| crystal | symmetry | case | method | remark | result |
|---|---|---|---|---|---|
| Hf3Nb3Pd4Al6 | Amm2 | - | PET-OMAD-S (machine-learned potential) | - | cell volume per atom 17.2 Å³ per atom |
| monoclinic Cd3S2Se | #9 | (010) surface plane, thickness t = 3.6 Å | HSE06 | - | EA 3.41 eV |
| tetragonal MgLaPt | #129 | (100) surface plane, thickness t = 4.2 Å | r2SCAN | - | average DOS within approximately ±0.2 eV of the Fermi level 0.717 states/eV per atom |
| tetragonal Ta2MoAlN2 | #129 | - | r2SCAN | - | a 3.069 angstrom; unit-cell parameter c 15.52 angstrom |
| orthorhombic RuNi5 | #59 | (010) surface plane, thickness t = 15.0 Å | HSE06 | - | total magnetic moment per atom 1.07 μB per atom |
| trigonal IrGe4 | #152 | beryllium substitutional on iridium (Be_{Ir}), 1/6 substitution | SevenNet-l3i5 (machine-learned potential) | - | substitutional energy 2.15 eV |
| triclinic In2NAs | #1 | neutral arsenic vacancy (V_{As}) (site 1 of 3), simulation box of 24 atoms | HSE06 | doubtful | calculated largest E_g near the Fermi energy 0.302 eV; calculated energy of the lowest unoccupied state relative to the highest occupied state 0.000 eV |
| tetragonal MgYPt2 | #123 | - | BLYP | - | calculated band gap E_g 0.00 eV |